crystal & symmetry & system & theory & remark & result \\
\hline
InGaSe$_2$ & - & atomically thin sheet, parallel bilayer, Se-on-Se stacking & r2SCAN+D3(BJ) & doubtful & ionization energy 6.16 eV \\
PtO2 & - & sheet & HSE06@PBE & - & electron affinity 4.95 eV \\
Sn$_2$GeSiO$_8$ & Cmmm & - & r2SCAN & - & lattice constant a 6.346 Å; lattice constant b 6.480 Å; lattice constant c 6.004 Å; density 6.270 g/cm³; mean distance to the nearest neighbour 1.860 Å; mean distance from Sn to its 6 nearest neighbours 2.041 Å \\
Hf$_2$TiCrN$_4$ & P$\bar{3}$m1 & m/n superlattice, m = 1, n = 1 & PET-OMat-S (machine-learned potential) & - & formation energy -1.21 eV/atom \\
Al$_2$SbAs & P$\bar{4}$m2 & m/n superlattice, m = 1, n = 1 & PET-MAD-S 1.6 (machine-learned potential) & - & bulk modulus 58 GPa \\
AgAuCuIn & Pmm2 & m/n superlattice, m = 1, n = 1 & WC & - & theoretical band gap 0.00 eV \\
CoPtNi$_4$Cu$_2$ & P3m1 & m/n superlattice, m = 1, n = 1 & EAM (force field) & - & volume 11.6 Å³/atom \\
InSe & - & sheet & r2SCAN+D3(BJ) & - & electron affinity 4.24 eV \\
calcium chloride & - & atomically thin sheet, 2L, parallel, top-layer Cl over bottom-layer Ca & HSE06@PBE & - & ionization energy 9.01 eV \\
Fe$_4$MnPtPd$_2$ & Pmmm & m/n superlattice, m = 2, n = 2 & PBE & - & net magnetic moment 1.92 μB/atom \\
RbAu3PI & P3m1 & - & PBE & - & formation energy -0.33 eV/atom \\
Ga$_2$TeSe & - & atomically thin sheet, 2L, parallel, top-layer Se over bottom-layer Te & HSE06@PBE & - & theoretical band gap 1.55 eV \\
Co3N & P6322 & - & PBEsol & - & density of states within about 0.4 eV of the Fermi level 1.246 states/eV per atom; spin polarisation near the Fermi level -43.35 %; largest spin moment on one atom 0.835 μB \\
Cd$_4$S$_2$TeSe & Pm & m/n superlattice, m = 2, n = 2 & PBEsol & - & density 5.371 g/cm³; mean distance to the nearest neighbour 2.576 Å; lattice constant a 7.011 Å; lattice constant b 4.287 Å; lattice constant c 14.82 Å; β of the conventional cell 90.02 ° \\
TaNbCN & P3m1 & 4 + 4 superlattice & PBE & - & volume 11.3 Å³/atom \\
molybdenum diselenide & - & atomically thin sheet, bilayer, 180° twist, Se on top of Mo & PBE+D3(BJ) & - & binding energy of the two layers 0.534 J/m² \\
InGaN2 & Cm & - & PBE & - & mean distance from Ga to its 4 nearest neighbours 2.006 Å \\
Pd$_2$Cu$_2$InSnBi$_2$ & P3m1 & m/n superlattice, m = 1, n = 1 & WC & - & density of states within about 0.4 eV of the Fermi level 0.381 states/eV per atom \\
AgAlSeS & P$\bar{4}$ & m/n superlattice, m = 2, n = 2 & PBEsol & - & density 4.577 g/cm³; mean distance to the nearest neighbour 2.375 Å; lattice constant a 5.764 Å; lattice constant c 10.74 Å; mean distance from S to its 4 nearest neighbours 2.397 Å; mean distance from Se to its 4 nearest neighbours 2.498 Å \\
YScAlInN$_4$ & Pm & m/n superlattice, m = 2, n = 2 & PBE & - & mean electron effective mass 0.40 m_e \\
PdBrCl & Cc & m/n superlattice, m = 1, n = 1 & LDA & doubtful: it includes the strain energy of another functional's geometry & formation energy -0.57 eV/atom \\
In2PAs & P-4m2 & - & r2SCAN & - & lattice constant a 4.247 Å; lattice constant c 6.005 Å; density 5.144 g/cm³; mean distance to the nearest neighbour 2.587 Å; mean distance from As to its 4 nearest neighbours 2.629 Å \\
Sr$_2$ZrTiO$_6$ & P4/mmm & m/n superlattice, m = 1, n = 1 & GW (G0W0@PBE) & - & theoretical band gap 3.51 eV \\
Ga$_4$P$_2$SbAs & Pm & m/n superlattice, m = 2, n = 2 & PBEsol & doubtful: the gap is so narrow that the bands may be inverted & hole mass (harmonic mean over directions) 0.126 m_e \\